{"compound": "(100)-oriented Li1 Na2 P1 Se4 surface", "space_group": "I-4, tetragonal", "system": "7.1 Å film", "method": "r2SCAN+D3(BJ)", "electron affinity χ [eV]": 3.66}
{"compound": "InSbSSe2", "space_group": "P3m1", "system": "sheet, 1 layer", "method": "HLE17", "remark": "doubtful", "electron affinity χ [eV]": 5.55}
{"compound": "CsNaPo", "space_group": "P4/nmm", "system": "(100) surface, 5.4 Å film", "method": "HSE06 hybrid DFT", "electron affinity χ [eV]": 1.36}
{"compound": "(010)-oriented Al1 Nb1 O4 surface", "space_group": "C2/c, monoclinic", "system": "10.1 Å film", "method": "DFT-LDA", "electron affinity χ [eV]": 4.38}
{"compound": "Al1 Cl1 O1", "system": "neutral vacant O site in a sheet, 24-atom cell", "method": "HSE06 hybrid DFT", "electron affinity χ [eV]": 3.73}
{"compound": "(010)-oriented ordered PbS0.2Se0.4Te0.4 surface", "space_group": "C2/m, monoclinic", "system": "6.6 Å film", "method": "HSE06 hybrid DFT", "electron affinity χ [eV]": 4.23}
{"compound": "(11-20)-oriented ordered CaAuAs0.5Sb0.5 surface", "space_group": "P3m1, trigonal", "system": "4.5 Å film", "method": "HSE06 hybrid DFT", "electron affinity χ [eV]": 2.89}
{"compound": "(110)-oriented ordered Sc0.5In0.25Al0.25N surface", "space_group": "P4/mmm, tetragonal", "system": "4.4 Å film", "method": "HSE06 hybrid DFT", "electron affinity χ [eV]": 2.92}
{"compound": "ordered SnS1.5Te0.5", "space_group": "C2/m, monoclinic", "system": "atomically thin sheet, 1 layer", "method": "r2SCAN+D3(BJ)", "electron affinity χ [eV]": 5.30}
{"compound": "RhSnTe", "space_group": "P21/c", "system": "(110) surface, 8.8 Å film", "method": "HISS+SOC", "remark": "doubtful", "electron affinity χ [eV]": 4.81}
{"compound": "(100)-oriented tetragonal YSF surface", "system": "20.5 Å film", "method": "DFT (PBEsol)", "electron affinity χ [eV]": 4.18}
{"compound": "(100)-oriented Hf1 O4 V1 surface", "space_group": "C2/m, monoclinic", "system": "6.0 Å film", "method": "vdW-DF-cx", "electron affinity χ [eV]": 4.27}
{"compound": "(010)-oriented Cs4 O4 Ru1 surface", "space_group": "C2/m, monoclinic", "system": "9.9 Å film", "method": "DFT (PBEsol)", "electron affinity χ [eV]": 2.77}
{"compound": "wolframite InTaO4", "space_group": "P2/c", "system": "(001) surface, 10.3 Å film", "method": "DFT (PBEsol)", "electron affinity χ [eV]": 4.00}
{"compound": "LaCuO3", "space_group": "P21/c", "system": "(001) surface, 12.5 Å film", "method": "HSE06 hybrid DFT", "electron affinity χ [eV]": 3.20}
{"compound": "I2 Zr1", "system": "atomically thin sheet", "method": "vdW-DF2", "electron affinity χ [eV]": 4.01}
{"compound": "(11-20)-oriented Ag1 Br3 surface", "space_group": "R-3m, rhombohedral", "system": "6.3 Å film", "method": "SCAN", "electron affinity χ [eV]": 5.50}
{"compound": "SrGeTeO6", "space_group": "P312", "system": "(11-20) surface, 10.2 Å film", "method": "DFT-LDA", "electron affinity χ [eV]": 5.25}
{"compound": "(100)-oriented Ba4 Bi1 O1 Sb1 surface", "space_group": "I4mm, tetragonal", "system": "5.2 Å film", "method": "r2SCAN+D4", "electron affinity χ [eV]": 1.34}
{"compound": "BiPO4", "space_group": "Cmcm", "system": "(100) surface, 10.5 Å film", "method": "DFT (PBEsol)", "electron affinity χ [eV]": 4.20}
{"compound": "(001)-oriented ordered Cs0.5Li0.5Cl surface", "space_group": "P4/nmm, tetragonal", "system": "9.4 Å film", "method": "PBEsol+D3", "electron affinity χ [eV]": 1.06}
{"compound": "(010)-oriented ordered Mg0.2Cd0.8Se0.2Te0.8 surface", "space_group": "Cm, monoclinic", "system": "4.5 Å film", "method": "DFT (PBEsol)", "electron affinity χ [eV]": 3.45}
{"compound": "(001)-oriented ordered Rb0.5Li0.5Br surface", "space_group": "Immm, orthorhombic", "system": "7.7 Å film", "method": "HSE06 hybrid DFT", "electron affinity χ [eV]": 2.00}
{"compound": "(001)-oriented Rb1 Se2 Ti1 surface", "space_group": "C2/c, monoclinic", "system": "8.3 Å film", "method": "DFT (PBEsol)", "electron affinity χ [eV]": 3.68}